Simulation summary

## yttrium tungsten oxide (Y2WO6) (space group P2_12_12_1), (120) surface
the study of adsorption in HSE06 (starting from r²SCAN's structures) results
HSE06 adsorption energy of OH: 0.90 eV

## tungsten silicide (WSi2) (space group C2/m), (15-1) surface
r2SCAN results
work function Φ: 5.02 eV
experiment: WSi2 (I4/mmm): work function 4.7 eV (approximate mid-value of reported values)

## Zr-Ag-Hg compound ZrAgHg (space group Pnma)
r2SCAN results
density: 10.97 g/cc
E_hull (compound itself excluded from the hull): 78 meV/atom
cohesive energy: 3.09 eV atom⁻¹
density of states at the Fermi level: 0.51 per eV per atom

## Be2 C2 Si1 (space group P-4m2)
G0W0 from r²SCAN results
theoretical G0W0+SOC direct band gap: 2.04 eV
theoretical G0W0+SOC direct–fundamental gap difference: 0.24 eV